DFT results

crystal & case & functional & remark & initial-state Ga 1s binding-energy shift (relative to its element's mean in the defect-free film) [eV] & initial-state Ga 1s binding-energy shift (relative to the same atom without the defect) [eV] \\
\hline
gallium zinc oxide (amorphous, 2 Ga per 1 Zn) & Ga atom (bonded to 4 O; 2.55 Å from the defect) at interstitial H (charge +1; as a hydroxyl; nearest metals Ga at 2.3 Å, Zn at 2.4 Å, Ga at 2.5 Å, Ga at 2.5 Å and Zn at 2.6 Å) & r²SCAN & not checked against measurements; a learned potential made the glass; without the cell's charged background, about 0.2 eV higher per unit of positive charge; with the core hole its sign may differ & 0.11 & 0.22 \\